DFT results

- clean monoclinic HfO2(-111) slab, surface Hf atom (bonded to 6 O, and to C of the adsorbate; 1.4 Å below the adsorbate-free surface's top heavy atom) beside intact adsorbed acetylacetone (enol), adsorbed at an areal density of 0.76/nm²: r2SCAN on r2SCAN+rVV10 geometries (remark: at best metastable, as a reacted form is lower) Bader charge of Hf (ground state) 2.60 e, Bader charge of Hf (with the core hole, counting its charge) 2.69 e
- ordered Hf0.5Zr0.5O2 (space group Pc), vacancy–H defect pair (Va_O–H_i), ferroelectric orthorhombic phase with alternating (001) planes of Hf and Zr, q = -3, at the O site neighboring 2 Zr at 2.04–2.16 Å and 1 Hf at 2.13 Å: r2SCAN meta-GGA Bader charge of Hf (one atom 3.1 Å from the defect's centre) 2.63 e, Bader charge of O (mean over 2 atoms 3.4 Å from the defect's centre) -1.35 e, Bader charge of Zr (one atom 3.6 Å from the defect's centre) 2.63 e, Bader charge of Hf (one atom 3.7 Å from the defect's centre) 2.39 e, Bader charge of O (one atom 3.7 Å from the defect's centre) -1.34 e, Bader charge of O (one atom 4.1 Å from the defect's centre) -1.30 e